DFT results

[r2SCAN+rVV10] hydroxylated monoclinic ZrO2(-111), with 4.5 bridging OH per nm², surface Zr atom (bonded to 7 O; 1.6 Å below the adsorbate-free surface's top heavy atom) beside intact adsorbed acetone, coverage 0.75 per nm² (remark: a bond of the surface opens): Zr-O bond length (min) = 2.04 Å, maximum bond distance r_max(Zr–O) = 2.37 Å